Computed values

RuAl(110) surface carrying 8.0 adsorbed chlorine atoms per nm², with no adsorbates beforehand, reaction HCl(g) → Cl(surface) + 1/2 H2(g), 1.00 nm² surface cell; r2SCAN+rVV10 (remark: this method missed its lab check; r2SCAN+rVV10's magnetism here may be an artefact); cumulative average reaction energy up to this coverage, starting from zero -1.53 eV
copper (111) surface, bare before adsorption, with 9.1 × 10¹⁴ Cl atoms/cm² adsorbed, reaction HCl(g) → Cl(surface) + 1/2 H2(g), 0.66 nm² surface cell; RPBE//r2SCAN+rVV10 (remark: r2SCAN+rVV10 missed its lab check); cumulative average reaction energy up to this coverage, starting from zero -0.14 eV
Si0.5Ge0.5(100), with OH on each dimer's Si and H on its Ge, on alternate sides of the row, after replacing 3.3 OH per nm² by Cl, reaction OH(surface) + HCl(g) → Cl(surface) + H2O(g), 1.23 nm² surface cell; r2SCAN+rVV10 (remark: this method missed its lab check on metals; one random arrangement of the alloy); cumulative average reaction energy up to this coverage, starting from zero -0.22 eV; coverage-averaged reaction energy, 2.4 nm⁻² → this coverage -0.21 eV
hydroxylated monoclinic ZrO2(-111) with 4.5×10¹⁴ bridging OH/cm², after adsorbing 6.0×10¹⁴ HCl/cm², reaction HCl(g) → HCl(surface, split or whole), 1.33 nm² surface cell; RPBE//r2SCAN+rVV10 (remark: not checked against measurements; a rebuilt layer, which a real surface needn't reach); cumulative average reaction energy up to this coverage, starting from zero -0.66 eV; coverage-averaged reaction energy, 4.5 nm⁻² → this coverage -0.03 eV
TiN(100) surface carrying 5.6 adsorbed hydrogen atoms per nm², with no adsorbates beforehand, reaction H(g) → H(surface), 0.71 nm² surface cell; r2SCAN+rVV10 (remark: not checked against measurements; a rebuilt layer, which a real surface needn't reach); cumulative average reaction energy up to this coverage, starting from zero -2.21 eV
MgO(100), starting from the clean surface, with 2.8 O per nm² each exchanged for 2 F, reaction O(surface) + F2(g) → 2 F(surface) + 1/2 O2(g), 1.41 nm² surface cell; HSE06//r2SCAN+rVV10 (remark: not checked against measurements; a rebuilt layer, which a real surface needn't reach); cumulative average reaction energy up to this coverage, starting from zero -5.22 eV
clean (2×2) adatom-reconstructed Si(111) surface, with rest atoms, after uptake of 1.3 H atoms/nm², reaction 1/2 H2(g) → H(surface), 1.53 nm² surface cell; HSE06//r2SCAN+rVV10 (remark: r2SCAN+rVV10 missed its lab check on metals); cumulative average reaction energy up to this coverage, starting from zero -0.99 eV
rearranged hydroxylated hexagonal La2O3(0001) surface with OH groups, after substitution of Br for 0.8 OH per nm², reaction OH(surface) + HBr(g) → Br(surface) + H2O(g), 1.20 nm² surface cell; RPBE//r2SCAN+rVV10 (remark: not checked against measurements); cumulative average reaction energy up to this coverage, starting from zero -1.14 eV